{"formula": "CuAgCdSnSe4", "sg": "C2", "xc": "DFT (PBEsol)", "energy of mixing from Cu2CdSnSe4 and Ag2CdSnSe4 in the I-42m structure [meV/atom]": -2.340}